hexagonal cobalt metal(30-31) slab in P63/mmc, non-reconstructed, misoriented from (10-10), terraces capped by a narrowly spaced plane pair, second most energetically favorable edge termination at the PBEsol level, its lowest-coordination site being Co with 6 nearest neighbors by LDA on rescaled PBEsol geometries (remark: not checked against measurements) -> work function φ 4.86 eV [expt.: Co (phase not stated): work function 5 eV (clean surface in vacuum)]
clean (0001) face of AlN in the (2×2) aluminum-adatom phase, reaction AsH3(g) → AsH2* + H* (dissociative adsorption; AsH2 goes to the Al rest atom and H to the Al adatom) at an adatom and the nearest rest atom (bare Al and bare Al), lateral cell size 1.00 nm² by HSE06-D3(BJ)//r2SCAN+rVV10 (remark: r2SCAN+rVV10 missed its lab check on barriers; one fragment hasn't reached its own site) -> energy barrier relative to the adsorbed reactants 0.57 eV, relative energy of the TS (separated reactants = 0) -0.89 eV
amorphous In-Ga-Zn oxide (In:Ga:Zn = 1:4:1), Ga atom (bonded to 5 O; 2.84 Å from the defect) at an O vacancy holding one H (charge +1; as H on metal; the missing O was bonded to 1 In, 1 Ga and 1 Zn; nearest metals Ga at 2.1 Å, Zn at 2.1 Å, In at 2.7 Å, Ga at 2.7 Å and Zn at 3.1 Å) by DFT (r2SCAN) (remark: not checked against measurements; a learned potential made the glass; without the cell's charged background, about 0.2 eV higher per unit of positive charge; with the core hole its sign may differ) -> Ga 1s XPS binding energy shift (initial-state approximation) referenced to the mean of all Ga sites in the defect-free film 0.17 eV, initial-state gallium 1s core-electron binding energy minus that of the same atom without the defect 0.24 eV
F at an interstitial site in amorphous In-Ga-Zn oxide (In:Ga:Zn = 5:1:3 at. ratio) by DD-PBE0 (remark: a learned potential made the glass; not checked against measurements; a lower hop is often missed; one hop doesn't show how mobile it is) -> std. dev. over sites of the minimum single-hop F migration energy, charge state -1 0.36 eV